Simulation summary

crystal; symmetry; case; method; remark; result; lab value
B2 PdAl; Pm-3m; -; DFT-PBEsol; -; electronic DOS in a window of about ±0.4 eV centered on the Fermi energy 0.321 states/eV per atom; -
LaRuIrGa2; I-4m2; (100) slab, 8.7 Å film; DFT-PBEsol; -; electronic DOS in a window of about ±0.2 eV centered on the Fermi energy 0.759 states/eV per atom; -
TiAl2Cl8; C2/c; neutral Ti-site vacancy, 44-atom cell; r2SCAN+D3(BJ)-ATM; -; "net magnetic moment of the simulation cell (spin only) 4 μ_B; maximum atom-resolved spin moment 1.439 μ_B"; -
Zn2Al3; P-3m1; (0001) slab, 11.5 Å film; rMS-RPBEl; -; vacuum work function 3.80 eV; -
Nb3V; Fm-3m; -; DFT (r2SCAN); -; lattice constant a 6.463 Å; -
Hf2Zr3S7Se3; Cm; sheet, 2 layers; r2SCAN+rVV10; -; conduction band minimum below the vacuum level 5.21 eV; -
Co4NiPt4Cu; Cm; -; PET-OMat-S (machine-learned potential); -; volume 13.1 A^3/atom; -
CsSnFBr2; P2_1/m; -; hybrid DFT (HSE06); -; "lattice constant a 8.744 Å; unit cell dimension b 4.468 Å; length of lattice vector c 8.877 Å; volumetric mass density 4.317 g/cm3; nearest-neighbor distance averaged over all atoms 2.637 Å; conventional unit-cell parameter β 107.3 degrees"; -
WS2O; P6/mmm; -; DFT (r2SCAN); -; volume 22.7 A^3/atom; -
TiFe3C; Pm-3m; neutral Ti-on-Fe antisite, 35-atom cell, from the pure elements; DFT (r2SCAN); -; defect formation enthalpy ΔHf 0.36 eV; -
Cd4HgSe2Te3; Cm; Bi replacing Te (site 2 of 3), 1 in 9; DFT-PBEsol; doubtful: the moment doesn't fit the electron count, so bands are partly filled on this k-mesh; "net magnetic moment of the simulation cell (spin only) 0.615 μ_B; maximum atom-resolved spin moment 0.101 μ_B"; -
Sr4SbAs; P4/mmm; Y replacing Sr, 1 in 16; DFT (r2SCAN); doubtful: the average over energy may be far from the value at the Fermi level itself, and can even change the other way; electronic DOS in a window of about ±0.4 eV centered on the Fermi energy 0.488 states/eV per atom; -
Zr2Rh2Ag; P4/mbm; Hf substituting for Zr, 1 in 12; r2SCAN+SOC; doubtful: it includes the strain energy of another functional's geometry; energy of substitution -0.05 eV; -
Hf5Te4; I4/m; Ir replacing Hf (13-fold site), 1 in 15; hybrid DFT (HSE06); -; electronic DOS in a window of about ±0.4 eV centered on the Fermi energy 0.461 states/eV per atom; -
Ba3SrO4; Cmmm; -; DFT-PBEsol; doubtful; electron effective mass 0.51 m₀; -
NiS2; P2_1/c; ultrathin sheet, 1 layer; DFT (LDA); -; calculated E_gap 0.85 eV; bulk NiS2 (Pa-3): band gap = 0.27 eV